Relaxed structures from a DFT study of Be on Si's site at the 90° Shockley partial in Si (Fd-3m)

They can include metastable forms and reference structures, such as a clean host or a free molecule. Learned potentials proposed many of the starting structures, and made any amorphous part.

The defect in the dipole's cell (BeSi575, charge -2), relaxed in r2SCAN:
576
Lattice="18.8602 -18.9094 0.0129 21.0645 18.9094 -0.0214 0 0 15.3992" pbc="T T T"
Si 19.634 -16.15 0.018
Si 21.822 -15.349 0.02
Si 15.062 -13.01 0.011
Si 21.735 -12.991 0.014
Si 17.282 -12.209 0.016
Si 23.92 -12.159 0.012
Si 10.547 -9.877 0.016
Si 17.259 -9.842 0.012
Si 23.9 -9.817 0.008
Si 19.485 -9.054 0.011
Si 19.522 -6.692 0.011
Si 26.136 -6.691 -0.001
Si 8.258 -5.885 0.01
Si 15.07 -5.898 0.005
Si 21.75 -5.9 0.007
Si 28.346 -5.915 0.021
Si 28.413 -3.569 0.025
Si 15.17 -3.531 0.004
Si 21.863 -3.54 0.007
Si 3.675 -2.757 0.021
Si 17.445 -2.757 0.004
Si 24.099 -2.748 -0.002
Si 17.743 -0.406 0.013
Si 1.076 0.395 0.03
Si 19.983 0.397 -0.006
Si 20.264 2.747 0.006
Si 33.987 2.676 -0.006
Si 7.338 2.792 0.001
Si 13.744 2.896 0.017
Si 29.35 3.425 0.011
Si 22.515 3.541 0.005
Si 36.194 3.532 0
Si 15.954 3.606 0.007
Si 29.355 5.816 0.025
Si 16.015 5.942 0.01
Si 22.619 5.901 0.004
Si 31.604 6.631 -0.007
Si 18.226 6.712 0.003
Si 24.865 6.675 0.006
Si 24.892 9.043 0.003
Si 11.642 9.067 -0.009
Si 18.245 9.059 0.005
Si 13.847 9.834 0.026
Si 27.128 9.827 0.014
Si 20.454 9.85 -0.001
Si 20.417 12.206 -0.003
Si 27.1 12.203 0.002
Si 16.015 12.954 -0.01
Si 22.627 12.996 -0.004
Si 22.531 15.355 -0.007
Si 18.093 16.14 -0.01
Si 3.342 -0.397 0.082
Si 7.628 0.428 0.071
Si 13.821 12.167 0.057
Si 30.616 -2.796 0.155
Si 13.349 0.613 0.263
Si 31.146 -0.516 0.547
Si 11.135 0.617 1.254
Si 33.305 -0.593 1.653
Si 11.72 -3.426 1.806
Si 10.577 2.869 1.76
Si 16.31 -16.15 1.935
Si 18.512 -15.349 1.943
Si 18.418 -12.992 1.937
Si 25.023 -12.957 1.923
Si 13.888 -12.264 1.935
Si 20.625 -12.199 1.937
Si 13.89 -9.87 1.929
Si 20.597 -9.842 1.933
Si 27.188 -9.815 1.906
Si 16.129 -9.066 1.939
Si 29.405 -9.087 1.926
Si 9.43 -9.046 1.941
Si 22.805 -9.04 1.934
Si 29.404 -6.767 1.931
Si 16.167 -6.689 1.941
Si 22.839 -6.69 1.932
Si 9.434 -6.641 1.93
Si 18.415 -5.908 1.937
Si 25.054 -5.904 1.924
Si 11.686 -5.826 1.869
Si 25.153 -3.552 1.925
Si 4.83 -3.534 1.949
Si 18.524 -3.543 1.94
Si 33.743 -2.878 1.927
Si 20.776 -2.751 1.929
Si 27.369 -2.778 1.949
Si 14.058 -2.701 1.908
Si 21.056 -0.399 1.912
Si 27.641 -0.423 1.878
Si 23.33 0.387 1.859
Si 37.701 0.4 1.912
Si 23.628 2.739 1.918
Si 4.072 2.761 1.934
Si 16.968 2.756 1.936
Si 32.721 3.368 1.918
Si 19.195 3.546 1.933
Si 25.922 3.484 1.91
Si 6.224 3.609 1.905
Si 12.711 3.732 1.921
Si 32.714 5.785 1.915
Si 19.297 5.902 1.929
Si 25.991 5.863 1.921
Si 12.734 6.04 1.931
Si 14.949 6.742 1.935
Si 21.523 6.697 1.928
Si 8.34 6.772 1.862
Si 28.264 9.028 1.94
Si 14.951 9.07 1.945
Si 21.554 9.057 1.927
Si 23.78 9.845 1.926
Si 17.151 9.852 1.93
Si 17.111 12.195 1.926
Si 23.752 12.211 1.924
Si 19.304 12.992 1.923
Si 25.976 13.009 1.927
Si 19.203 15.342 1.912
Si 21.39 16.145 1.916
Si 21.074 18.504 1.928
Si 31.595 -5.994 2.021
Si 7.055 -2.706 1.957
Si 14.531 -0.373 2.009
Si 4.476 0.414 2.001
Si 16.749 0.401 1.96
Si 30.373 2.628 2.014
Si 28.252 6.63 1.958
Si 31.57 -3.669 2.077
Si 6.79 -0.339 2.107
Si 29.856 0.305 2.303
Si 11.234 -0.341 3.463
Si 34.243 0.326 3.664
Si 9.467 3.686 3.695
Si 26.09 -9.064 3.839
Si 12.774 -9.037 3.846
Si 26.097 -6.737 3.849
Si 12.792 -6.636 3.824
Si 24.084 -2.757 3.846
Si 10.659 -2.649 3.753
Si 24.307 -0.402 3.822
Si 36.558 -0.414 3.785
Si 1.099 0.404 3.847
Si 26.528 0.366 3.767
Si 33.976 2.695 3.821
Si 13.685 2.784 3.827
Si 22.527 3.537 3.843
Si 36.2 3.524 3.834
Si 22.63 5.902 3.847
Si 9.449 6.011 3.764
Si 24.878 6.68 3.842
Si 24.909 9.058 3.845
Si 20.408 12.196 3.848
Si 27.143 12.253 3.848
Si 22.616 12.986 3.846
Si 22.514 15.343 3.841
Si 18.102 16.148 3.838
Si 19.641 -16.147 3.868
Si 21.827 -15.343 3.87
Si 15.058 -13.018 3.857
Si 21.731 -12.992 3.862
Si 17.282 -12.218 3.861
Si 23.924 -12.192 3.857
Si 10.545 -9.879 3.862
Si 17.26 -9.852 3.858
Si 23.891 -9.849 3.855
Si 19.485 -9.062 3.858
Si 19.523 -6.701 3.856
Si 28.312 -6.031 3.853
Si 15.054 -5.872 3.863
Si 21.748 -5.903 3.855
Si 8.321 -5.806 3.864
Si 28.335 -3.723 3.861
Si 34.809 -3.606 3.874
Si 15.13 -3.494 3.869
Si 21.856 -3.548 3.851
Si 8.309 -3.39 3.854
Si 3.651 -2.765 3.865
Si 17.424 -2.743 3.866
Si 3.332 -0.404 3.872
Si 17.727 -0.393 3.92
Si 13.431 0.426 3.901
Si 20 0.395 3.87
Si 20.275 2.748 3.854
Si 26.992 2.696 3.874
Si 7.293 2.894 3.857
Si 15.902 3.555 3.857
Si 29.353 5.813 3.913
Si 15.992 5.907 3.859
Si 31.606 6.625 3.85
Si 18.208 6.69 3.852
Si 11.641 6.777 3.852
Si 18.235 9.04 3.85
Si 11.638 9.097 3.858
Si 13.856 9.822 3.879
Si 20.443 9.84 3.852
Si 27.149 9.861 3.856
Si 13.838 12.144 3.908
Si 16.016 12.961 3.863
Si 30.469 -2.86 4.021
Si 29.33 3.412 3.967
Si 7.703 0.603 4.123
Si 29.906 -0.608 4.53
Si 9.907 0.609 5.124
Si 27.696 -0.609 5.528
Si 10.444 2.853 5.628
Si 11.71 -3.436 5.739
Si 33.414 -0.425 5.711
Si 37.69 0.392 5.705
Si 8.355 6.752 5.715
Si 21.098 18.511 5.744
Si 16.291 -16.158 5.786
Si 18.5 -15.36 5.792
Si 18.408 -13 5.79
Si 25.021 -12.943 5.796
Si 13.935 -12.213 5.783
Si 20.617 -12.209 5.789
Si 20.586 -9.853 5.786
Si 13.912 -9.836 5.77
Si 27.194 -9.824 5.76
Si 9.429 -9.052 5.789
Si 16.147 -9.051 5.781
Si 22.794 -9.059 5.78
Si 29.4 -9.059 5.794
Si 9.433 -6.65 5.786
Si 16.181 -6.683 5.778
Si 22.819 -6.712 5.782
Si 29.398 -6.736 5.803
Si 31.603 -5.994 5.844
Si 18.426 -5.906 5.781
Si 25.03 -5.94 5.776
Si 11.68 -5.834 5.763
Si 25.095 -3.604 5.779
Si 4.815 -3.55 5.781
Si 18.536 -3.547 5.779
Si 27.304 -2.893 5.769
Si 20.787 -2.751 5.778
Si 33.702 -2.79 5.783
Si 7.025 -2.709 5.771
Si 14.019 -2.696 5.818
Si 21.069 -0.401 5.788
Si 4.317 0.408 5.823
Si 16.592 0.407 5.845
Si 23.308 0.401 5.77
Si 16.955 2.75 5.784
Si 4.076 2.773 5.783
Si 23.604 2.752 5.78
Si 19.19 3.538 5.776
Si 25.879 3.522 5.778
Si 32.855 3.497 5.785
Si 6.233 3.631 5.801
Si 12.658 3.586 5.754
Si 12.702 5.931 5.762
Si 19.295 5.898 5.776
Si 25.973 5.89 5.778
Si 32.778 5.872 5.774
Si 14.915 6.697 5.785
Si 21.523 6.687 5.773
Si 28.231 6.66 5.808
Si 14.935 9.037 5.8
Si 21.553 9.048 5.773
Si 28.256 9.046 5.787
Si 17.143 9.819 5.777
Si 23.779 9.834 5.772
Si 17.116 12.161 5.773
Si 23.747 12.199 5.768
Si 19.302 12.99 5.772
Si 25.968 12.996 5.77
Si 19.209 15.347 5.766
Si 21.398 16.147 5.767
Si 31.575 -3.671 5.897
Si 6.526 -0.373 5.883
Si 14.268 -0.334 5.946
Si 30.629 2.674 5.888
Si 31.226 0.364 6.185
Si 9.814 -0.373 7.309
Si 26.777 0.329 7.545
Si 10.408 -2.682 7.596
Si 24.456 -0.407 7.64
Si 34.507 0.365 7.61
Si 9.463 3.678 7.587
Si 9.441 6.001 7.642
Si 19.634 -16.15 7.719
Si 21.823 -15.348 7.719
Si 15.065 -13.002 7.716
Si 21.735 -12.991 7.714
Si 17.286 -12.206 7.717
Si 23.92 -12.16 7.712
Si 10.547 -9.872 7.717
Si 17.26 -9.84 7.713
Si 23.899 -9.818 7.708
Si 12.783 -9.057 7.698
Si 19.485 -9.053 7.711
Si 26.106 -9.034 7.686
Si 12.814 -6.671 7.675
Si 19.521 -6.692 7.711
Si 26.131 -6.693 7.701
Si 8.258 -5.885 7.71
Si 15.07 -5.898 7.705
Si 21.749 -5.901 7.708
Si 28.343 -5.923 7.724
Si 28.39 -3.577 7.734
Si 34.8 -3.628 7.688
Si 8.184 -3.511 7.698
Si 15.17 -3.531 7.704
Si 21.858 -3.541 7.709
Si 3.676 -2.756 7.72
Si 17.445 -2.757 7.705
Si 24.093 -2.751 7.702
Si 17.742 -0.406 7.713
Si 36.72 -0.408 7.666
Si 1.079 0.396 7.731
Si 19.982 0.397 7.694
Si 20.261 2.748 7.705
Si 27.026 2.691 7.668
Si 34.006 2.701 7.72
Si 7.338 2.792 7.701
Si 13.744 2.895 7.716
Si 22.512 3.541 7.705
Si 36.216 3.541 7.707
Si 15.954 3.605 7.707
Si 29.358 5.823 7.722
Si 16.015 5.941 7.71
Si 22.617 5.901 7.703
Si 31.608 6.634 7.702
Si 11.645 6.744 7.683
Si 18.226 6.711 7.703
Si 24.863 6.676 7.706
Si 24.891 9.044 7.702
Si 11.642 9.067 7.691
Si 18.246 9.058 7.705
Si 13.848 9.831 7.725
Si 20.454 9.85 7.699
Si 27.127 9.83 7.712
Si 20.418 12.206 7.697
Si 27.1 12.205 7.7
Si 16.018 12.946 7.69
Si 22.627 12.996 7.695
Si 22.532 15.355 7.693
Si 18.099 16.136 7.691
Si 3.345 -0.396 7.781
Si 7.629 0.429 7.771
Si 29.337 3.425 7.753
Si 13.823 12.164 7.76
Si 30.605 -2.847 7.863
Si 13.35 0.613 7.963
Si 31.135 -0.6 8.376
Si 11.136 0.617 8.954
Si 33.34 -0.598 9.385
Si 11.72 -3.425 9.506
Si 10.578 2.868 9.459
Si 16.312 -16.15 9.648
Si 18.514 -15.349 9.645
Si 18.418 -12.991 9.64
Si 25.023 -12.958 9.623
Si 13.889 -12.263 9.641
Si 20.625 -12.199 9.637
Si 13.89 -9.869 9.631
Si 20.597 -9.842 9.633
Si 27.187 -9.815 9.608
Si 16.129 -9.066 9.64
Si 29.405 -9.088 9.627
Si 9.43 -9.045 9.644
Si 22.805 -9.04 9.635
Si 29.402 -6.769 9.636
Si 16.167 -6.689 9.641
Si 22.838 -6.689 9.633
Si 9.434 -6.64 9.63
Si 18.414 -5.908 9.638
Si 25.053 -5.904 9.627
Si 11.686 -5.825 9.569
Si 25.15 -3.552 9.629
Si 4.83 -3.534 9.649
Si 18.523 -3.544 9.641
Si 33.744 -2.893 9.634
Si 20.775 -2.751 9.631
Si 14.059 -2.701 9.608
Si 21.053 -0.399 9.613
Si 27.625 -0.421 9.587
Si 23.325 0.389 9.567
Si 37.701 0.399 9.622
Si 23.625 2.74 9.617
Si 4.072 2.761 9.634
Si 16.968 2.756 9.637
Si 32.723 3.369 9.643
Si 19.195 3.546 9.633
Si 25.918 3.487 9.618
Si 6.224 3.609 9.605
Si 12.711 3.732 9.621
Si 32.715 5.787 9.626
Si 19.297 5.901 9.629
Si 25.989 5.865 9.619
Si 12.734 6.039 9.631
Si 14.949 6.742 9.635
Si 21.523 6.696 9.628
Si 8.34 6.771 9.562
Si 28.264 9.029 9.635
Si 14.951 9.069 9.647
Si 21.554 9.057 9.627
Si 23.78 9.845 9.626
Si 17.151 9.851 9.629
Si 17.112 12.194 9.63
Si 23.752 12.211 9.624
Si 19.305 12.991 9.623
Si 25.976 13.009 9.626
Si 19.204 15.342 9.618
Si 21.391 16.144 9.616
Si 21.075 18.504 9.626
Si 31.594 -6 9.723
Si 27.365 -2.777 9.663
Si 7.055 -2.706 9.656
Si 14.532 -0.373 9.709
Si 4.477 0.414 9.701
Si 16.75 0.401 9.661
Si 30.371 2.635 9.743
Si 28.25 6.632 9.66
Si 31.567 -3.676 9.807
Si 6.79 -0.339 9.806
Si 29.816 0.318 10.059
Si 11.234 -0.341 11.163
Si 34.229 0.307 11.433
Si 9.467 3.685 11.395
Si 26.089 -9.064 11.54
Si 12.773 -9.036 11.548
Si 12.792 -6.636 11.525
Si 10.659 -2.649 11.453
Si 24.314 -0.397 11.526
Si 36.545 -0.416 11.487
Si 1.098 0.403 11.547
Si 26.532 0.372 11.484
Si 33.964 2.678 11.549
Si 13.685 2.784 11.527
Si 22.528 3.537 11.545
Si 36.185 3.518 11.541
Si 22.63 5.902 11.547
Si 9.449 6.01 11.464
Si 24.879 6.68 11.544
Si 24.909 9.057 11.545
Si 20.408 12.196 11.549
Si 27.144 12.251 11.546
Si 22.616 12.986 11.546
Si 22.513 15.343 11.542
Si 18.099 16.148 11.54
Si 19.641 -16.147 11.57
Si 21.826 -15.343 11.57
Si 15.055 -13.022 11.562
Si 21.731 -12.992 11.562
Si 17.278 -12.22 11.562
Si 23.923 -12.193 11.557
Si 10.545 -9.881 11.564
Si 17.26 -9.854 11.56
Si 23.891 -9.849 11.556
Si 19.485 -9.062 11.558
Si 19.524 -6.701 11.557
Si 26.099 -6.736 11.551
Si 28.31 -6.024 11.555
Si 15.054 -5.872 11.564
Si 21.748 -5.902 11.556
Si 8.321 -5.806 11.564
Si 28.352 -3.715 11.565
Si 34.805 -3.604 11.593
Si 15.13 -3.494 11.569
Si 21.859 -3.547 11.552
Si 8.309 -3.39 11.554
Si 3.65 -2.766 11.564
Si 24.086 -2.753 11.551
Si 17.424 -2.743 11.567
Si 3.33 -0.405 11.57
Si 17.728 -0.393 11.622
Si 13.431 0.426 11.601
Si 20.001 0.395 11.573
Si 20.276 2.748 11.554
Si 27 2.702 11.571
Si 7.293 2.893 11.557
Si 15.902 3.555 11.557
Si 29.348 5.814 11.609
Si 15.992 5.908 11.559
Si 31.602 6.624 11.56
Si 18.208 6.69 11.552
Si 11.641 6.777 11.552
Si 18.235 9.041 11.551
Si 11.637 9.097 11.559
Si 13.855 9.823 11.579
Si 20.444 9.839 11.552
Si 27.15 9.859 11.555
Si 13.836 12.146 11.614
Si 16.015 12.964 11.563
Si 30.468 -2.815 11.728
Si 29.337 3.426 11.705
Si 7.702 0.603 11.823
Si 30.032 -0.538 12.295
Si 9.906 0.608 12.824
Si 27.762 -0.602 13.206
Si 10.444 2.853 13.328
Si 11.71 -3.436 13.439
Si 33.261 -0.418 13.433
Si 37.685 0.388 13.406
Si 8.354 6.751 13.414
Si 21.092 18.511 13.443
Si 16.286 -16.162 13.488
Si 18.495 -15.362 13.492
Si 18.407 -13.002 13.49
Si 25.021 -12.943 13.496
Si 13.925 -12.216 13.484
Si 20.616 -12.21 13.488
Si 20.587 -9.853 13.486
Si 13.913 -9.839 13.47
Si 27.194 -9.825 13.46
Si 9.429 -9.052 13.489
Si 16.146 -9.05 13.481
Si 22.794 -9.058 13.48
Si 29.398 -9.058 13.494
Si 9.433 -6.65 13.485
Si 16.182 -6.683 13.478
Si 22.823 -6.711 13.481
Si 29.398 -6.736 13.501
Si 31.597 -5.982 13.544
Si 18.427 -5.905 13.481
Si 25.032 -5.935 13.475
Si 11.68 -5.834 13.463
Si 4.815 -3.551 13.48
Si 25.111 -3.599 13.477
Si 18.538 -3.546 13.479
Si 27.318 -2.875 13.467
Si 33.695 -2.757 13.484
Si 7.025 -2.709 13.471
Si 14.019 -2.696 13.518
Si 20.788 -2.75 13.479
Si 21.075 -0.4 13.49
Si 4.315 0.407 13.522
Si 16.592 0.407 13.545
Si 23.315 0.402 13.473
Si 4.075 2.772 13.483
Si 16.956 2.75 13.484
Si 23.609 2.753 13.479
Si 19.192 3.539 13.476
Si 25.885 3.52 13.48
Si 32.785 3.467 13.485
Si 6.232 3.631 13.5
Si 12.658 3.586 13.454
Si 32.777 5.845 13.473
Si 12.702 5.932 13.462
Si 19.296 5.899 13.476
Si 25.976 5.888 13.479
Si 14.915 6.699 13.485
Si 21.525 6.687 13.473
Si 28.232 6.661 13.509
Si 14.934 9.039 13.5
Si 21.554 9.048 13.473
Si 28.256 9.045 13.487
Si 17.142 9.821 13.477
Si 23.78 9.833 13.472
Si 17.114 12.163 13.474
Si 23.747 12.199 13.468
Si 19.3 12.991 13.472
Si 25.969 12.993 13.47
Si 19.206 15.348 13.468
Si 21.396 16.147 13.467
Si 31.575 -3.662 13.595
Si 6.524 -0.374 13.583
Si 14.268 -0.334 13.646
Si 30.594 2.557 13.575
Be 31.224 0.409 13.879
Si 9.813 -0.373 15.009
Si 26.808 0.325 15.221
Si 10.407 -2.682 15.296
Si 24.479 -0.406 15.337
Si 34.487 0.342 15.269
Si 9.463 3.678 15.287
Si 9.441 6.001 15.341
Si 12.781 -9.058 15.396
Si 26.107 -9.031 15.385
Si 12.814 -6.672 15.374
Si 34.792 -3.622 15.377
Si 8.183 -3.511 15.398
Si 36.703 -0.406 15.364
Si 27.042 2.69 15.366
Si 11.645 6.745 15.382
